First-principles data

HSE gives a La_{Zr}-Vac_{O} pair in monoclinic ZrO2 (charge -2, spin 1/2, on the O site with 3 Zr at a mean 2.09 Å, about C1 symmetry, nucleus: Zr with 6 O at 2.16 to 2.46 Å, with the most spin) (remark: hardly checked against measurements for such a metal; much of the isotropic part may be the PAW potential's error; the isotropic part is numerically unsure by about 3 MHz; the orbital term is left out, and may be large; the isotropic part lacks core polarization) an isotropic component of the ⁹¹Zr hyperfine tensor of -25.2 MHz.
r2SCAN on HSE06 geometries predicts that an Al_{Hf}-N_{O} pair in HfZrO4 in Pc, No. 7 (polar orthorhombic phase, Hf and Zr in alternate (001) planes, charge +1, spin 1/2, on the O site with 2 Hf and 1 Zr at a mean 2.11 Å, about C1 symmetry, nucleus: Zr with 6 O at 2.03 to 2.22 Å and 1 N at 2.36 Å, 2.36 Å from the atom with the most spin) (remark: the isotropic part is numerically unsure by about 3 MHz; the isotropic part lacks core polarization; in a test radical the isotropic part was over 25% off the all-electron value) has an isotropic component of the ⁹¹Zr hyperfine tensor of 9.18 MHz.